Computed values

With PBEsol, we obtain for PbTe<sub>2</sub> (I4/mcm, No. 140) an elastic constant C33 of 53.46 GPa, an elastic constant C44 of 23.95 GPa, a Poisson's ratio (Hill average) of 0.325, a longitudinal speed of sound in a polycrystal of 2.921 km/s, a transverse speed of sound in a polycrystal of 1.487 km/s and an elastic Debye temperature of 156.1 K.